DFT results

compound, space group, case, functional, remark, ionization potential [eV]
Janus SnSSe, -, "2D slab, 4L", DFT (r2SCAN), doubtful, 6.64
w-BN, P63mc, "(11-20) surface, 6.4 Å film", DFT (PBEsol), -, 6.52